Relaxed structures from a DFT study of the reaction SnH2* → SnH* + H* (decomposition of an adsorbed fragment; the group's H moves to a surface Ge atom that is two bonds from its site) bridging the two atoms of one dimer (Ge and Ge) on otherwise clean Si(001)-2×1, with its top layer of Ge

They can include metastable forms, forms that only their symmetry keeps from distorting, and reference structures, such as a clean host or a free molecule. Many lattices were held, and may come from another functional. Learned potentials proposed many of the starting structures, and made any amorphous part.

A slab (16 Ge, 36 H, 96 Si and 1 Sn atoms), relaxed in r2SCAN+rVV10 with the first 64 atoms held:
149
Lattice="15.3748 0 0 0 15.3748 0 0 0 25" pbc="T T F"
H 1.922 0.789 6
H 5.766 0.789 6
H 9.609 0.789 6
H 13.453 0.789 6
H 1.922 3.055 6
H 5.766 3.055 6
H 9.609 3.055 6
H 13.453 3.055 6
H 1.922 4.633 6
H 5.766 4.633 6
H 9.609 4.633 6
H 13.453 4.633 6
H 1.922 6.899 6
H 5.766 6.899 6
H 9.609 6.899 6
H 13.453 6.899 6
H 1.922 8.476 6
H 5.766 8.476 6
H 9.609 8.476 6
H 13.453 8.476 6
H 1.922 10.742 6
H 5.766 10.742 6
H 9.609 10.742 6
H 13.453 10.742 6
H 1.922 12.32 6
H 5.766 12.32 6
H 9.609 12.32 6
H 13.453 12.32 6
H 1.922 14.586 6
H 5.766 14.586 6
H 9.609 14.586 6
H 13.453 14.586 6
Si 1.922 1.922 6.968
Si 5.766 1.922 6.968
Si 9.609 1.922 6.968
Si 13.453 1.922 6.968
Si 1.922 5.766 6.968
Si 5.766 5.766 6.968
Si 9.609 5.766 6.968
Si 13.453 5.766 6.968
Si 1.922 9.609 6.968
Si 5.766 9.609 6.968
Si 9.609 9.609 6.968
Si 13.453 9.609 6.968
Si 1.922 13.453 6.968
Si 5.766 13.453 6.968
Si 9.609 13.453 6.968
Si 13.453 13.453 6.968
Si 0 1.922 8.327
Si 3.844 1.922 8.327
Si 7.687 1.922 8.327
Si 11.531 1.922 8.327
Si 0 5.766 8.327
Si 3.844 5.766 8.327
Si 7.687 5.766 8.327
Si 11.531 5.766 8.327
Si 0 9.609 8.327
Si 3.844 9.609 8.327
Si 7.687 9.609 8.327
Si 11.531 9.609 8.327
Si 0 13.453 8.327
Si 3.844 13.453 8.327
Si 7.687 13.453 8.327
Si 11.531 13.453 8.327
Si 3.866 0 9.685
Si 7.643 0.002 9.685
Si 11.547 0.003 9.679
Si 15.33 0.001 9.68
Si 3.889 3.842 9.678
Si 7.67 3.84 9.674
Si 11.578 3.842 9.681
Si 15.356 3.844 9.683
Si 3.865 7.687 9.687
Si 7.653 7.687 9.69
Si 11.545 7.685 9.685
Si 15.323 7.686 9.685
Si 3.892 11.532 9.681
Si 7.665 11.533 9.673
Si 11.574 11.532 9.678
Si 15.359 11.531 9.683
Si 9.623 3.842 10.95
Si 9.619 11.53 10.944
Si 1.904 0 10.958
Si 9.595 -0.001 10.964
Si 1.941 3.845 10.958
Si 1.902 7.687 10.959
Si 9.599 7.684 10.982
Si 1.943 11.531 10.959
Si 13.433 0.006 11.108
Si 5.786 3.837 11.104
Si 13.471 3.845 11.118
Si 5.756 7.69 11.12
Si 13.427 7.68 11.122
Si 5.786 11.539 11.112
Si 13.468 11.53 11.11
Si 5.751 15.372 11.123
Si 1.924 1.923 12.291
Si 9.613 1.927 12.295
Si 9.638 5.745 12.295
Si 1.92 5.765 12.293
Si 1.924 9.609 12.294
Si 9.61 9.621 12.279
Si 9.577 13.448 12.272
Si 1.925 13.454 12.292
Si 5.768 1.926 12.512
Si 13.454 1.922 12.512
Si 5.753 5.754 12.497
Si 13.437 5.757 12.526
Si 5.766 9.618 12.509
Si 13.456 9.613 12.509
Si 5.783 13.453 12.523
Si 13.466 13.458 12.494
Si 7.786 9.635 13.747
Si 11.436 9.643 13.746
Si 11.447 13.431 13.728
Si 0.076 1.794 13.784
Si 7.765 1.796 13.791
Si 3.771 2.052 13.784
Si 11.462 2.068 13.797
Si 3.767 5.637 13.785
Si 11.433 5.63 13.797
Si 7.761 5.771 13.751
Si 0.069 5.892 13.783
Si 0.074 9.479 13.785
Si 3.772 9.741 13.785
Si 3.776 13.325 13.78
Si 7.792 13.541 13.788
Si 0.078 13.581 13.784
Ge 2.911 -0.001 14.592
Ge 10.527 0.056 14.605
Ge 0.938 3.845 14.595
Ge 2.91 7.691 14.596
Ge 0.938 11.529 14.594
Ge 8.688 3.792 14.656
Ge 10.904 7.656 14.917
Ge 8.296 7.697 15.015
Ge 10.817 11.543 15.043
Ge 8.325 11.569 15.021
Ge 0.528 0 15.396
Ge 3.321 3.844 15.399
Ge 11.077 3.847 15.433
Ge 0.523 7.684 15.397
Ge 3.32 11.536 15.397
Ge 8.156 15.362 15.385
H 7.789 11.535 16.463
H 11.413 11.566 16.459
Sn 9.714 7.713 17.222
H 9.626 9.177 18.103
H 9.589 6.333 18.224

A slab (16 Ge, 34 H, 96 Si and 1 Sn atoms), relaxed in r2SCAN+rVV10 with the first 64 atoms held:
147
Lattice="15.3748 0 0 0 15.3748 0 0 0 25" pbc="T T F"
H 1.922 0.789 6
H 5.766 0.789 6
H 9.609 0.789 6
H 13.453 0.789 6
H 1.922 3.055 6
H 5.766 3.055 6
H 9.609 3.055 6
H 13.453 3.055 6
H 1.922 4.633 6
H 5.766 4.633 6
H 9.609 4.633 6
H 13.453 4.633 6
H 1.922 6.899 6
H 5.766 6.899 6
H 9.609 6.899 6
H 13.453 6.899 6
H 1.922 8.476 6
H 5.766 8.476 6
H 9.609 8.476 6
H 13.453 8.476 6
H 1.922 10.742 6
H 5.766 10.742 6
H 9.609 10.742 6
H 13.453 10.742 6
H 1.922 12.32 6
H 5.766 12.32 6
H 9.609 12.32 6
H 13.453 12.32 6
H 1.922 14.586 6
H 5.766 14.586 6
H 9.609 14.586 6
H 13.453 14.586 6
Si 1.922 1.922 6.968
Si 5.766 1.922 6.968
Si 9.609 1.922 6.968
Si 13.453 1.922 6.968
Si 1.922 5.766 6.968
Si 5.766 5.766 6.968
Si 9.609 5.766 6.968
Si 13.453 5.766 6.968
Si 1.922 9.609 6.968
Si 5.766 9.609 6.968
Si 9.609 9.609 6.968
Si 13.453 9.609 6.968
Si 1.922 13.453 6.968
Si 5.766 13.453 6.968
Si 9.609 13.453 6.968
Si 13.453 13.453 6.968
Si 0 1.922 8.327
Si 3.844 1.922 8.327
Si 7.687 1.922 8.327
Si 11.531 1.922 8.327
Si 0 5.766 8.327
Si 3.844 5.766 8.327
Si 7.687 5.766 8.327
Si 11.531 5.766 8.327
Si 0 9.609 8.327
Si 3.844 9.609 8.327
Si 7.687 9.609 8.327
Si 11.531 9.609 8.327
Si 0 13.453 8.327
Si 3.844 13.453 8.327
Si 7.687 13.453 8.327
Si 11.531 13.453 8.327
Si 3.862 0.001 9.683
Si 7.641 0.001 9.684
Si 11.544 0.002 9.68
Si 15.328 0.001 9.679
Si 3.889 3.842 9.677
Si 7.674 3.844 9.682
Si 11.574 3.846 9.687
Si 15.357 3.842 9.681
Si 3.862 7.687 9.683
Si 7.652 7.688 9.689
Si 11.546 7.686 9.684
Si 15.326 7.686 9.681
Si 3.891 11.533 9.678
Si 7.671 11.531 9.68
Si 11.571 11.531 9.683
Si 15.359 11.532 9.68
Si 1.902 0.001 10.957
Si 9.592 0.005 10.964
Si 1.942 3.843 10.956
Si 9.624 3.856 10.973
Si 1.901 7.686 10.956
Si 9.601 7.691 10.982
Si 1.943 11.532 10.956
Si 9.623 11.532 10.967
Si 5.746 0.001 11.119
Si 13.432 0.005 11.106
Si 5.783 3.836 11.103
Si 13.474 3.841 11.114
Si 5.75 7.688 11.112
Si 13.432 7.675 11.114
Si 5.783 11.541 11.109
Si 13.47 11.532 11.106
Si 1.923 1.922 12.291
Si 9.609 1.929 12.301
Si 1.919 5.765 12.29
Si 9.638 5.779 12.323
Si 1.922 9.609 12.29
Si 9.604 9.613 12.308
Si 1.923 13.454 12.29
Si 9.569 13.456 12.286
Si 5.767 1.926 12.512
Si 13.452 1.918 12.509
Si 5.748 5.754 12.489
Si 13.443 5.752 12.515
Si 5.755 9.615 12.495
Si 13.466 9.611 12.49
Si 5.775 13.458 12.516
Si 13.467 13.457 12.492
Si 11.457 13.423 13.738
Si 0.074 1.791 13.781
Si 7.76 1.8 13.796
Si 3.77 2.052 13.783
Si 11.462 2.065 13.792
Si 3.765 5.635 13.782
Si 11.458 5.649 13.806
Si 7.742 5.794 13.76
Si 0.069 5.889 13.778
Si 0.074 9.478 13.779
Si 7.754 9.615 13.752
Si 11.471 9.608 13.752
Si 3.769 9.741 13.781
Si 3.773 13.326 13.778
Si 0.077 13.582 13.783
Si 7.773 13.554 13.786
Ge 2.908 0 14.592
Ge 10.534 0.048 14.603
Ge 0.936 3.842 14.592
Ge 2.905 7.689 14.588
Ge 0.935 11.529 14.591
Ge 8.683 3.807 14.65
Ge 10.998 7.656 14.998
Ge 10.79 11.52 15.012
Ge 8.281 11.569 14.999
Ge 8.24 7.707 15.085
Ge 0.524 0.001 15.397
Ge 3.318 3.844 15.397
Ge 11.066 3.848 15.427
Ge 0.52 7.683 15.39
Ge 3.318 11.535 15.393
Ge 8.158 15.366 15.389
H 7.768 11.543 16.448
H 9.605 5.958 17.331
Sn 9.67 7.734 17.34
